- amorphous InGaZnO4 of low density (4.75 g/cm³), O atom (bonded to 2 In and 1 Zn; 3.67 Å from the defect) at an O vacancy holding one H (charge -1; as H on metal; the missing O was bonded to 1 In, 1 Ga and 2 Zn; nearest metals Zn at 1.7 Å, Ga at 2.0 Å, Zn at 2.3 Å, In at 2.5 Å and Zn at 3.2 Å): r²SCAN (remark: such values missed their lab check; a learned potential made the glass; it may ionize in a larger cell; metals trap two of the electrons, and in HSE06 such forms are almost never as stable as charge +1) NQCC C_Q for ¹⁷O -5.44 MHz, asymmetry η_Q of the quadrupole coupling tensor 0.86